Computed values

Ta$_{8}$Si$_{7}$C [Fm-3m, #225] / PET-OMat-S (machine-learned potential) / formation energy: -0.08 eV per atom
GeCSi2O8 [P3] / MS2 (remark: doubtful: it includes the strain energy of another functional's geometry) / formation energy: -1.90 eV per atom
CoAgSi2 [Pmc21] / PET-OMat-S (machine-learned potential) (remark: doubtful: it relaxed to a cell whose proportions differ from the given one's by over 8%) / formation energy: -0.09 eV per atom
ordered Ga$_{0.75}$Al$_{0.25}$P$_{0.75}$As$_{0.25}$ [R3m, #160] / SevenNet-0 (machine-learned potential) / formation energy: -0.46 eV per atom